First-principles data

Mo$_{6}$AlSi (Pm$\bar{3}$) by PBEsol → electron-phonon mass enhancement parameter λ 0.402, electron mean free path at 300 K 6.648 nm
Bi$_{4}$P$_{2}$S$_{3}$ (P$\bar{3}$m1) by HSE06+D3 (remark: without LO-TO splitting) → highest-frequency Γ mode without LO–TO splitting 285 cm-1
BaSrBi$_{10}$ (C2/m), under +2.25% shear between [010] and [100] by HSE06 → N(E) within ~0.4 eV of E$_{F}$ 0.441 states/eV per atom, energy difference ΔE with respect to the unstrained lattice 0.597 meV per atom, shearing stress (τ) 0.251 GPa
Pb2Ge2PAs3 (C2), on the lattice of Cd2Ge2PAs3 by r2SCAN → lowest ω$_{opt}$(Γ) (< 0 if imaginary) 32.86 cm-1
VMoGe$_{4}$ (Cmmm) by PBEsol → V/N 14.6 Å³/atom
c-Zr3N4 (I-43d), -1% biaxial strain in the (001) plane by PBEsol → calculated direct gap E$_{g}$,dir 0.726 eV; vs experiment: unstrained Zr3N4 (cubic Th3P4 type, I-43d): band gap 1.6 eV (direct; spectroscopy combined with theory, soft X-ray spectroscopy)
Zn2Sn2AsBiSb2 (C2) by vdW-DF3-opt2 → V/N 30.9 Å³/atom
GeS2 (Fdd2) by r2SCAN → lowest ω$_{opt}$(Γ) (< 0 if imaginary) 35.37 cm-1, one-third of the trace of the high-frequency dielectric tensor 4.297, mean long-wavelength refractive index 2.073; vs experiment: refractive index 2.3 (orthorhombic, single crystal, greatest principal value, yellow light)
AgZnGe (F$\bar{4}$3m) by SevenNet-l3i5 (machine-learned potential) → V/N 19.8 Å³/atom
Ag$_{2}$CdSiSTe$_{3}$ (Cm) by PET-OMAD-S (machine-learned potential) → V/N 28.1 Å³/atom
AuCuHgSnS$_{4}$ (I$\bar{4}$) by PBE0 → calculated direct gap E$_{g}$,dir 1.073 eV
YSc$_{2}$InN$_{4}$ (Pmm2), (010)-plane biaxial strain: -2% by PBEsol → energy difference ΔE with respect to the unstrained lattice 13.14 meV per atom, average in-plane stress (tensile positive) -8.790 GPa
LaYCu$_{2}$Al$_{6}$ (Amm2), at the lattice parameters of LaYCu$_{2}$In$_{6}$ by r2SCAN → N(E) within ~0.2 eV of E$_{F}$ 0.280 states/eV per atom
Al$_{2}$PAs (Pmc2$_{1}$), external pressure of 4 GPa by PBEsol → lowest ω$_{opt}$(Γ) (< 0 if imaginary) 63.44 cm-1, direction-averaged lattice contribution to the thermal conductivity at 300 K 34.05 W/m·K, orientation-averaged phonon thermal conductivity at 300 K for isotopically pure material 34.05 W/m·K
TaTiN$_{2}$ (Pmc2$_{1}$) by PET-OMAD-S (machine-learned potential) → E$_{form}$ -1.21 eV atom⁻¹
Ru2PtAl3 (Cmmm) by LDA (remark: doubtful: it includes the strain energy of another functional's geometry) → E$_{form}$ -0.88 eV atom⁻¹